| Formula | Space group | System | Functional | Remark | Defect formation enthalpy ΔHf [eV] |
|---|---|---|---|---|---|
| Nb2CN | Imma, #74 | neutral C vacancy (site 2 of 2), 32-atom cell, μi = μi(pure element) | PET-OMAD-S (machine-learned potential) | - | 0.23 |
| ZrSn3S8 | R-3m, #166 | neutral Sn vacancy, 24-atom cell, μi = μi(pure element) | DFT (PBE) | - | 2.07 |
| Hf3CN2 | I4/mmm, #139 | neutral Hf vacancy (next to 4 C and 2 N), 30-atom cell, μi = μi(pure element) | DFT (PBE) | - | 5.21 |
| LaPd5 | P6/mmm | neutral Pd vacancy (8-fold site), 36-atom cell, Pd-rich | rev-vdW-DF2 | doubtful: it includes the strain energy of another functional's geometry | 1.20 |